## NbV5W4(101) [P4/mmm, no. 123], 12.0 Å film
PBEsol results
density of states within about 0.2 eV of the Fermi energy: 0.953 states/eV per atom